Calculated properties

CdZn₄Te₅ in I-4; r2SCAN+D3(BJ)+SOC (remark: doubtful: it includes the strain energy of another functional's geometry); formation energy -0.51 eV per atom
(0 0 1)-oriented Co₂PtNi₂ surface in C2/m, film 4.0 angstroms in thickness; HSE (remark: doubtful: the run may have ended in a false, metastable or unconverged electronic or spin state); magnetic moment 1.31 μB per atom
Ti₃PdNi₂ in P4/mmm; PET-OMat-S (machine-learned potential); formation energy -0.41 eV per atom
ZnMoO₄ in P2/c; PBE0-1/3; calculated widest gap near the Fermi level 5.283 eV; calculated gap between filled and empty levels 5.283 eV; vs experiment: band gap = 3.22 eV (wolframite)